Calculated properties

- NiPt2Si3 (Pnma), neutral Ni vacancy (V_Ni): DFT (r2SCAN) change in total cell magnetization due to one vacancy 0.00 μ_B
- Ni6Pt10B (I4/mmm): DFT (r2SCAN) crystal density 16.55 g/cm³, ΔE vs. competing phases 77 meV/atom, E_coh per atom 5.43 eV/atom, N(E_F) 0.97 per eV per atom
- AgNpO4 (Cmmm): DFT (r2SCAN) ΔE_f -2.02 eV/atom
- Ag2O (Ibam), (100) surface: DFT (r2SCAN) E_surf 0.68 J/m²
- Mg3Co6IrZnP6 (R-3m): DFT (r2SCAN) shear elastic modulus 117 GPa, E 290 GPa
- Ta8MoN15 (C2/m): DFT (r2SCAN) largest atomic magnetic moment 0.42 μ_B, J_s 0.00 T, E(lowest non-FM order) − E(FM) -5 meV per magnetic atom
- (01-18) Zr3Ni6Al2 surface (R-3m), nonmagnetic calculation: DFT (r2SCAN) work function 3.88 eV
- Zn2SiO4 (R-3): r2SCAN+rVV10, averaged at 300 K direction-averaged hole mass 4.99 mₑ
- Rb2NaCa4CuI12 (C2/m): DFT (r2SCAN) magnetic moment per atom 0.00 μ_B/atom
- Sc3HfC2 (P-3m1), O at infinite dilution: DFT (r2SCAN) ΔH_sol(O on C site) -8.78 eV, heat of solution of oxygen on the carbon sublattice at the solubility limit -1.94 eV, volume change per O atom substituting for C -5.5 Å³
- BaAuC8 (C2/m): r2SCAN+rVV10 shear elastic modulus 74 GPa, E 184 GPa
- Pt3Ag2P (P4_332): DFT (PBEsol) crystal density 14.85 g/cm³, ΔE vs. competing phases -24 meV/atom, N(E_F) 0.24 per eV per atom